DFT results

FeLuTe3 [Pm-3m] by PET-OMat-S (machine-learned potential) => C11 31.20 GPa, C12 42.03 GPa, C44 -8.48 GPa